First-principles data

crystal & symmetry & system & functional & remark & surface energy [J/m²] \\
\hline
CaMg₃Bi₃(02-21) slab & R3c, #161 & - & r²SCAN & - & 0.41 \\
Fe₆Zn₂C(1 0 0) slab & P4/mmm, #123 & - & r²SCAN & - & 1.97 \\
Cu₂BeGeS₄(1 1 2) slab & I-42m, #121 & - & r²SCAN & may be polar & 0.55 \\
Y3InN2 & P63/mmc & (10-12) surface & r²SCAN & - & 1.24 \\
CsDyCdTe3 & Cmcm & (130) surface & r²SCAN+rVV10 & - & 0.39 \\
TiSn₄O₁₀(1 0 0) slab & P-42₁m, #113 & - & r²SCAN+rVV10 & - & 1.57 \\
LuHgIn(20-23) slab & P6₃mc, #186 & - & GGA-PBEsol & - & 1.14 \\
GdPt₂O₄(2 1 1) slab & I4₁/a, #88 & - & r²SCAN & - & 1.51 \\
BaGdCl5 & C2/c & (041) surface & r²SCAN & - & 0.28 \\
Hg₂SnSiAs₄(1 0 1) slab & I-4, #82 & - & r²SCAN+rVV10 & - & 0.67 \\
Zr3NbC & C2/m & (001) surface & r²SCAN & - & 2.09 \\
Hg5TeS4 & P3m1 & (11-20) surface & r²SCAN+rVV10 & - & 0.22 \\
SrIn₅O₈(1 0 0) slab & F-43m, #216 & - & r²SCAN & - & 0.69 \\
Rh₈Ir(4 1 1) slab & I4/mmm, #139 & - & r²SCAN & - & 2.56 \\
Ga₈SiO₁₄(0 1 3) slab & Pmc2₁, #26 & - & r²SCAN & perhaps lowered by a distortion & 1.14 \\
Zn₂GeSiN₄(0 0 1) slab & P2₁, #4 & - & r²SCAN & - & 2.00 \\
cubic V₃Si(3 1 0) slab & - & - & GGA-PBEsol & - & 2.83 \\
BiSbS3 & Pnma & (301) surface & r²SCAN+rVV10 & - & 0.34 \\
InSb₃Se₆(2 0 -1) slab & P2₁/m, #11 & - & r²SCAN+rVV10 & - & 0.22 \\
Hg₃AsF₆(20-21) slab & P-31m, #162 & - & r²SCAN+rVV10 & - & 0.37 \\
Y₆TeO₁₂(0001) slab & R-3, #148 & - & r²SCAN+rVV10 & - & 1.14 \\
Sb₃Te₂S₂(1 1 0) slab & C2/m, #12 & - & r²SCAN+rVV10 & perhaps lowered by a distortion & 0.23 \\
Y₂O₂Te(3 1 0) slab & C2/c, #15 & - & r²SCAN & - & 0.81 \\
TbPd₂Cu₃(21-31) slab & P6/mmm, #191 & - & r²SCAN & - & 1.58 \\
RhPd₂Be₃(0001) slab & P-3m1, #164 & - & r²SCAN & - & 2.44 \\
Ta₃Cr₈Al(10-11) slab & P3m1, #156 & no spin & r²SCAN & - & 3.45 \\
Ca₆Bi₃O(1 1 -1) slab & Cc, #9 & - & r²SCAN+rVV10 & - & 0.65 \\
CaMg4Ir & Cmcm & (010) surface & r²SCAN & - & 0.64 \\
LiCaP(0 1 0) slab & Pnma, #62 & - & r²SCAN+U & - & 0.90 \\
Hg8Bi & P-1 & (11-2) surface & r²SCAN+rVV10 & - & 0.41 \\
Ba3Ir(CN)3 & P63/m & (10-10) surface & r²SCAN & - & 0.48 \\
MgZr₅Ru₆(1 0 0) slab & Immm, #71 & - & r²SCAN & - & 2.31 \\